Calculated properties

Within DD-r2SCANH, SrTiV2O8 (P-3m1, trigonal) (under biaxial strain of +3.6% in the (11-20) plane) is found to have a calculated minimum direct band gap of 4.442 eV.
Nb3MoAl2C2 (P3m1, trigonal) was studied in r2SCAN meta-GGA, where its formation enthalpy equals -0.52 eV atom⁻¹.
Within r2SCAN meta-GGA, NaSbTe2 (Amm2, orthorhombic) (P1 chemical order, 50% hetero-pairs) is found to have a ΔE vs. C2/c order of 8.582 meV atom⁻¹.
LiYI4 (P-1, triclinic) was studied in rev-vdW-DF2, where its hole effective mass (harmonic mean over directions) equals 0.795 mₑ and its ΔE vs. P2/m order equals -4.260 meV atom⁻¹.
Within DFT (PBEsol), Sc2TlSe (R3m, rhombohedral) is found to have a formation enthalpy of -0.98 eV atom⁻¹.
XeBr4 (I4/m, tetragonal) (at 4 GPa) was studied in rVV10, where its electronic DOS in a window of about ±0.2 eV centered on the Fermi energy equals 0.205 states/eV per atom, its Voigt–Reuss–Hill shear modulus equals 16.71 GPa, its E_Hill equals 43.59 GPa, its C11 equals 86.37 GPa, its C12 equals 35.85 GPa and its C13 equals 11.97 GPa.
Within r2SCAN meta-GGA, Tl3SbBr6 (Fm-3m, cubic) is found to have a hole effective mass (harmonic mean over directions) of 0.102 mₑ.
Within WC, a sheet of MgCl2 (+1% biaxial strain in its plane) (remark: doubtful: the differences between the cells may be largely numerical noise or rounding) is found to have an effective mass of electrons of 0.39 mₑ.
Within TM, Hf2Sn2C3O (R-3m, rhombohedral) (at 15 GPa) is found to have an electronic DOS in a window of about ±0.2 eV centered on the Fermi energy of 0.298 states/eV per atom.
NbRu2Pt (P4/mmm) was studied in PET-OMat-S (machine-learned potential), where its Voigt–Reuss–Hill shear modulus equals 146.1 GPa, its E_Hill equals 368.4 GPa, its C11 equals 401.0 GPa, its C12 equals 174.2 GPa, its C13 equals 199.3 GPa and its C33 equals 365.2 GPa.
Within evGW0@r2SCAN, Li4Sr4Bi3Sb (I4mm) (remark: doubtful: differences from other cells or methods may come from unequal k-meshes, smearings or other settings) is found to have a calculated band gap Eg of 1.38 eV.
Within MACE-MPA-0 (machine-learned potential), BaTi2AlO6 (Cm, monoclinic) (-1% axial strain in the [001] direction) is found to have an energy relative to the unstrained structure of 0.960 meV atom⁻¹ and a uniaxial stress (+ tensile, − compressive) of -2.716 GPa.
ordered W0.75Mo0.25O3 (I4mm, tetragonal) (at 6 GPa) was studied in MS2 (remark: doubtful), where its hole effective mass (harmonic mean over directions) equals 1.584 mₑ.
WPt5 (P4/mmm, tetragonal) (at 5 GPa) was studied in MACE-MPA-0 (machine-learned potential), where its volume per atom equals 15.4 Å3/atom.
Within DFT-LDA, InAl3N3Sb (P3m1, trigonal) is found to have an electronic DOS in a window of about ±0.2 eV centered on the Fermi energy of 0.137 states/eV per atom.
Mg2NiPdO6 (R3, rhombohedral) was studied in HSE06 hybrid DFT, where its volume per atom equals 9.8 Å3/atom.
Within MS2, B20 RuGe (P213) is found to have a volume per atom of 14.0 Å3/atom.
Na2Ag2GeSn (P-6m2, hexagonal) was studied in PBEsol+SOC (remark: without LO-TO splitting), where its highest-frequency Γ mode without LO–TO splitting equals 225 cm⁻¹.
Within WC, BaPdCuGa (R3m, rhombohedral) is found to have a calculated band gap Eg of 0.00 eV.
Within r2SCAN meta-GGA, alpha-Mg2C3 is found to have an effective mass of electrons of 0.46 mₑ.
LaPdGa2 (Cmcm) was studied in PET-MAD-S 1.6 (machine-learned potential), where its volume per atom equals 21.4 Å3/atom.
Al3B2Sb5 (I-4m2) was studied in HSE06 hybrid DFT, where its volume per atom equals 24.4 Å3/atom.
BaSrZr2O6 (Imm2, orthorhombic) was studied in r2SCAN meta-GGA, where its volume per atom equals 14.4 Å3/atom.
Within DFT (PBEsol), Hf2Sn (I4/mmm) is found to have a volume per atom of 21.2 Å3/atom.